## germanium diiodide, two-dimensional (2D) nanosheet
PBEsol results
electron affinity: 3.74 eV

## GeBi2Se4, two-dimensional (2D) nanosheet
LDA results
remark: doubtful
electron affinity: 4.93 eV

## In2SeS, two-dimensional (2D) nanosheet
PBEsol results
remark: doubtful
electron affinity: 4.54 eV

## BiSb3Te6, two-dimensional (2D) nanosheet
PBEsol results
electron affinity: 4.35 eV

## ScTeCl, sheet, +1% biaxial strain in its plane
HSEsol results
remark: doubtful
electron affinity: 3.30 eV

## tungsten disulphide, two-dimensional (2D) nanosheet, in-plane strain: +2%, biaxial
HSE06 results
electron affinity: 4.19 eV

## indium monosulfide, two-dimensional (2D) nanosheet, constrained to the InSe lattice
PBE0@PBE results
electron affinity: 3.12 eV

## WSTe, two-dimensional (2D) nanosheet
RPBE results
remark: doubtful
electron affinity: 3.52 eV

## BO2N, two-dimensional (2D) nanosheet, -1% in-plane uniaxial strain perpendicular to the shortest lattice vector
PBEsol results
remark: doubtful
electron affinity: 7.33 eV

## gallium(II) sulfide, two-dimensional (2D) nanosheet, in-plane strain: +2.4%, biaxial
r2SCAN+D4 results
electron affinity: 3.88 eV

## Al2SeS, two-dimensional (2D) nanosheet
WC results
remark: doubtful
electron affinity: 4.07 eV

## WMoSe4, two-dimensional (2D) nanosheet
r2SCAN results
electron affinity: 5.23 eV

## SnPbSSe, sheet
PBEsol results
remark: doubtful
electron affinity: 2.91 eV

## CoOCl, two-dimensional (2D) nanosheet
rSCAN results
electron affinity: 5.65 eV

## HfSeTe, sheet
HSE06 results
electron affinity: 4.61 eV

## Ge2Se3S, sheet, on the lattice of Sn2Se3S
PBE results
electron affinity: 6.09 eV